First-principles data

Ni2PdSi (Cmcm) was studied in r2SCAN, where its elastic shear modulus equals 67.6 GPa, its tensile modulus equals 182 GPa, its Poisson ratio equals 0.35, its density equals 8.67 g cm⁻³, its bulk modulus equals 201 GPa and its universal anisotropy factor AU equals 0.58.
Within r2SCAN, Re2SbO6 (C2/c) is found to have a calculated band gap of 0.00 eV.
In8GaBi6 (R-3) was studied in r2SCAN+rVV10, where its nearest-neighbour bond length d(In–Bi) equals 3.08 Å and its nearest-neighbour bond length d(Ga–Bi) equals 3.15 Å.
CoPdIrO6 (P-31c) was studied in r2SCAN+U, where its magnetic moment per atom equals 0.00 Bohr magnetons per atom.
Within r2SCAN+rVV10, recoil-free γ-ray resonance absorption by tin-119 in Pb3Sn4S8 (C2/m) is found to have a mean isomer shift δ with respect to CaSnO3 or SnO2 of 3.20 mm/s.
Within r2SCAN, Zr3Rh2PdZn2Al (Amm2) is found to have a real part of the dielectric function at 633 nm of 2.6 and an optical dielectric constant (imaginary part, 633 nm) of 25.
CsGeNbS5 (P-1) was studied in r2SCAN+rVV10, where its mean atomic volume equals 26.1 Å^3/atom.
ZnRuSbO6 (P42nm) was studied in r2SCAN shifted to the HSE06 gap, where its calculated energy difference ΔE (absorption onset minus band gap) equals 0.20 eV, its optical absorption edge at 10 μm⁻¹ (direct transitions only) equals 2.56 eV, its linear absorption coefficient (direct transitions, 589 nm) equals 2.2 per μm and its ideal solar cell efficiency for a 0.5 μm thick absorber with direct absorption only equals 19.2 %.